NbMoCN (P-6m2), neutral Mo vacancy, 32-atom cell, from the pure elements
functional: PBEsol
ΔEf: 4.53 eV

Ti3TaW4 (Cmm2), (100) surface, 6.3 Å film
functional: HSE06
remark: doubtful: it includes the strain energy of another functional's geometry
surface energy σ: 3.09 J/m^2

TlPO3 (P21/c), (001) surface, 18.1-Å-thick slab
functional: r2SCAN+rVV10
remark: doubtful: it includes the strain energy of another functional's geometry
surface energy σ: 0.27 J/m^2

Ca-Mg-Cu compound CaMgCu (P4/nmm), (100) surface, 8.5-Å-thick slab
functional: PBEsol
work function: 3.28 eV

Ce2N2Se (P-3m1), (11-20) surface, 5.8 Å film
functional: TASK
computed E_gap: 1.46 eV

Mo3TaS4Se4, sheet
functional: r2SCAN
remark: doubtful
work function: 5.60 eV

Al3Ga2NP4 (Imm2)
functional: PET-MAD-S 1.6 (machine-learned potential)
incompressibility: 91 GPa

La2ZnPtO6 (P21/c)
functional: MACE-MPA-0+D3(BJ) (machine-learned potential)
E_f: -2.42 eV atom⁻¹

Pt-Cu compound Pt7Cu4 (P-1), neutral Pt-site vacancy (site 2 of 4), periodic cell with 33 atoms
functional: r2SCAN
density of electronic states g(E) within roughly 0.4 eV on either side of the Fermi level: 0.849 states/eV per atom

Pt3VS4Se4, sheet
functional: r2SCAN
remark: doubtful
electron affinity (EA): 5.29 eV

CuPdBiSe3 (copper palladium bismuth selenide) (P212121), (010) surface, 7.9-Å-thick slab
functional: HSE12
computed Eg^dir: 1.200 eV

Pt-Zn-In compound Pt9ZnIn2 (P4/mmm)
functional: r2SCAN+SOC
density of electronic states g(E) within roughly 0.4 eV on either side of the Fermi level: 0.705 states/eV per atom

Ca6ZrSe8 (I4/mmm), Br substituting for Se (6-fold site), 1 in 16
functional: r2SCAN
unit-cell parameter a: 8.320 Å
unit-cell edge length c: 11.77 Å
doped-site bond distance d_avg, averaged over the 6 nearest neighbours: 3.038 Å
change in average atomic volume: -0.289 %

K2Se5 (C2/m), (010) surface, 12.4 Å film
functional: HSE06
ionization energy: 4.78 eV

SrAg2Te2 (strontium silver telluride) (P-3m1), (10-11) surface, 10.6-Å-thick slab
functional: r2SCAN
electron affinity (EA): 2.99 eV

V-Pd-Zn compound VPd2Zn (P4/mmm), neutral vanadium-site vacancy, 32-atom supercell, elemental reference states
functional: r2SCAN+SOC
remark: doubtful: it includes the strain energy of another functional's geometry
ΔEf: 2.03 eV